| compound | space group | functional | remark | bulk over shear modulus | longitudinal sound speed [km/s] | transverse sound speed [km/s] | mean sound speed [km/s] | Debye temperature [K] | minimum lattice thermal conductivity [W/(m K)] |
|---|---|---|---|---|---|---|---|---|---|
| orthorhombic La₂RhPt | Amm2 | DFT (r2SCAN) | metallic, and in good metals electrons carry most of the heat | 3.99 | 3.42 | 1.48 | 1.68 | 172 | 0.42 |
| monoclinic ZrSiSb₂ | Pm | DFT (r2SCAN) | metallic, and in good metals electrons carry most of the heat | 1.46 | 5.04 | 3.02 | 3.34 | 352 | 0.77 |
| triclinic C₂₄H₂₇N₃O₈SZn | P1 | r2SCAN+rVV10 | - | 2.39 | 4.21 | 2.18 | 2.44 | 348 | 1.1 |
| Mg3TiIr2 | Fd-3m | DFT (r2SCAN) | metallic, and in good metals electrons carry most of the heat | 1.94 | 4.88 | 2.70 | 3.01 | 345 | 0.85 |
| tetragonal Pt₆AuIn | P4/mmm | DFT (r2SCAN) | metallic, and in good metals electrons carry most of the heat | 4.73 | 3.90 | 1.59 | 1.80 | 212 | 0.62 |
| orthorhombic La₃Te₄Br | Pnma | r2SCAN+rVV10 | - | 1.92 | 3.85 | 2.14 | 2.38 | 222 | 0.45 |
| BiVSbO6 | C2/c | r2SCAN+U | - | 2.25 | 5.86 | 3.10 | 3.46 | 439 | 1.2 |
| OsO3F2 | P21/c | r2SCAN+rVV10 | - | 1.39 | 2.78 | 1.68 | 1.86 | 237 | 0.63 |
| cubic WCr₄Ir | F4̄3m | DFT (r2SCAN) | metallic, and in good metals electrons carry most of the heat | 2.57 | 5.72 | 2.89 | 3.25 | 416 | 1.2 |
| trigonal ScAu₃Zn₂ | P3̄m1 | DFT (r2SCAN) | metallic, and in good metals electrons carry most of the heat | 5.63 | 3.43 | 1.30 | 1.47 | 171 | 0.51 |
| RbAuI6 | P-1 | r2SCAN+rVV10 | - | 2.52 | 1.76 | 0.90 | 1.00 | 87 | 0.17 |
| monoclinic C₈H₁₂N₁₂ | P2₁/c | r2SCAN+rVV10 | - | 2.46 | 3.87 | 1.98 | 2.22 | 313 | 0.97 |
| K4Er(P3O9)2Cl·3H2O | P63/m | DFT (r2SCAN) | - | 1.69 | 4.16 | 2.39 | 2.66 | 335 | 0.89 |
| hexagonal Mg₃Au | P6₃/mmc | DFT (r2SCAN) | metallic, and in good metals electrons carry most of the heat | 1.95 | 4.40 | 2.43 | 2.71 | 297 | 0.70 |
| orthorhombic LaPd₂ | Cmcm | DFT (r2SCAN) | metallic, and in good metals electrons carry most of the heat | 3.67 | 3.79 | 1.70 | 1.91 | 206 | 0.52 |
| tetragonal Sr₂Pd₆As₅ | I4/mmm | DFT (r2SCAN) | metallic, and in good metals electrons carry most of the heat | 2.85 | 4.27 | 2.09 | 2.34 | 261 | 0.66 |
| TaV2Te6 | C2/m | r2SCAN+rVV10 | metallic, and in good metals electrons carry most of the heat | 1.62 | 2.94 | 1.71 | 1.90 | 190 | 0.40 |
| SrCa2O3 | P-3m1 | DFT (r2SCAN) | - | 1.50 | 7.12 | 4.23 | 4.68 | 567 | 1.4 |
| orthorhombic ordered Ta₀.₅Nb₀.₅Ni₃ | Pmm2 | DFT (r2SCAN) | metallic, and in good metals electrons carry most of the heat | 2.72 | 5.72 | 2.84 | 3.19 | 414 | 1.2 |
| trigonal Ca₂Ag₆In | P3̄m1 | DFT (r2SCAN) | metallic, and in good metals electrons carry most of the heat | 8.21 | 3.27 | 1.06 | 1.21 | 129 | 0.39 |
| La4Si4I3 | C2/m | r2SCAN+rVV10 | metallic, and in good metals electrons carry most of the heat | 1.88 | 3.88 | 2.16 | 2.41 | 232 | 0.48 |
| cubic NaBa₂TcH₆ | Fm3̄m | DFT (r2SCAN) | - | 1.68 | 4.40 | 2.54 | 2.82 | 351 | 0.92 |
| BaAg6Se4 | I4/mmm | DFT (r2SCAN) | - | 3.92 | 3.28 | 1.43 | 1.61 | 168 | 0.42 |
| monoclinic Sc₈RhCu₂ | C2/m | DFT (r2SCAN) | metallic, and in good metals electrons carry most of the heat | 2.17 | 5.38 | 2.87 | 3.21 | 351 | 0.83 |